Computed values

ClF3 on clean Ni(111), coverage 1.20 per nm², reacted: split into Cl (on Ni) and 3 × F (on Ni), 3 Cl-F bonds opened by rev-vdW-DF2 → shortest bond from adsorbate Cl to surface Ni 2.27 Å
atomic Cl adsorbed on Ni-terminated δ-Ni2Si(100) (axes b < a < c) precovered with 3.8 N(CH3)2 per nm², lateral cell area: 1.05 nm² by rev-vdW-DF2 (remark: the layer rearranges into a higher form than its reference, and a lower one may exist) → shortest bond from adsorbate Cl to surface Ni 2.32 Å